First-principles data

α-alumina (No. 167), hafnium-vacancy pair (Hf(Al)–V(O)), charge -2, spin 1/2, about C1 symmetry, nucleus: Al with 3 O at 1.92 to 2.08 Å, 2.63 Å from the atom with the most spin by hybrid DFT (HSE06) → ²⁷Al nuclear quadrupole coupling constant (NQCC) -12.8 MHz, η_Q 0.31, ∫(ρ↑ − ρ↓) dV over the atom's Voronoi cell 0.158 electrons, l = 0 projected spin population in the atom's PAW sphere 0.031 electrons, p contribution to the site's PAW-sphere spin magnetisation 0.025 electrons, d-orbital spin population in the atom's PAW sphere 0.010 electrons
wurtzite AlN (P63mc), Mg on Al's site next to Mg on Al's site, charge 0, spin 1, about Cs symmetry, nucleus: Al with 4 N at 1.86 to 1.90 Å, 1.87 Å from the atom with the most spin, mean of 2 alike by hybrid DFT (HSE06) → ²⁷Al nuclear quadrupole coupling constant (NQCC) 4.57 MHz, η_Q 0.57, ∫(ρ↑ − ρ↓) dV over the atom's Voronoi cell -0.004 electrons, l = 0 projected spin population in the atom's PAW sphere -0.003 electrons, p contribution to the site's PAW-sphere spin magnetisation -0.006 electrons, d-orbital spin population in the atom's PAW sphere 0.003 electrons